MgGeO3 ilmenite (0001) surface, 9.2 Å film by r2SCAN -> electron affinity (EA) 1.60 eV
SnS2 in Fdd2 by PBE0 -> calculated band gap 3.63 eV; vs experiment: SnS2 (hexagonal, P-3m1): band gap = 2.3 eV
In2Al3P5 (100) surface in #44, 8.0 Å film by HSE06@PBE -> calculated band gap 2.12 eV
HfNi2Si2 (100) surface in #139, 5.6 Å film by PBEsol -> nearest-neighbor distance averaged over all atoms 2.322 angstrom, z_max − z_min of the slab's atomic positions 4.161 angstrom, minimum interatomic distance 2.174 angstrom
Sc2Ge2Se5 in P-3m1 by LDA -> calculated band gap 0.72 eV
tetragonal perovskite PbTiO3, nitrogen substituting for oxygen (1-fold site), under +0.5% of biaxial strain in the (001) plane, 16.7% N by HSE06 -> calculated E_gap (HOMO-LUMO) 0.000 eV
CoAl2 (11-20) surface in #164, 4.1 Å film by BLYP -> γ_surf 1.05 J m⁻²
WC-type MoN (11-20) surface in #187, 8.6 Å film by AM05 (remark: doubtful: it includes the strain energy of another functional's geometry) -> γ_surf 2.12 J m⁻²
2H β-GaSe, 2D slab, 4 layers by LDA -> cleavage energy 0.14 J m⁻²
rutile HfO2 in P42/mnm, (100) surface, 12.0 Å film by TPSS -> electron affinity (EA) 3.44 eV; vs experiment: HfO2 (phase not stated): electron affinity = 2.5 eV
PdNiGe2 in P21/m, (010) surface, 5.2 Å film by PBE (remark: doubtful: it includes the strain energy of another functional's geometry) -> γ_surf 1.29 J m⁻²
Na3As-type Li3P (11-20) surface, 6.3 Å film by HSE06@PBE -> calculated band gap 1.64 eV